{"compound": "ZnCdMn4S8", "space_group": "F-43m", "method": "PBEsol", "remark": "doubtful: it includes the strain energy of another functional's geometry", "ZnMn₂S₄–CdMn₂S₄ mixing energy (Fd3̄m endmembers as reference) [meV/atom]": -10.90}